Computed values

Compound  Case  Functional  Remark  Thermodynamically stable charge state with E_F at the 4H-SiC valence band maximum [e]  Stable charge q for a Fermi energy at the 4H-SiC conduction-band edge [e]
an O vacancy with added 2 H near the interface of SiO2 on the polar faces of 4H-SiC  0.9 Å into the amorphous SiO2 from interface 1, the Si face, (0001), of 4H-SiC against SiO2  HISS  one site in one model; shallow levels aren't counted; the passivant doesn't stay bonded at the defect  2  0.00